## Ag4TeO4S in P2_13
HSE results
computed widest DOS gap near the Fermi level EF: 1.991 eV
computed ε(lowest unoccupied) − ε(highest occupied): 1.991 eV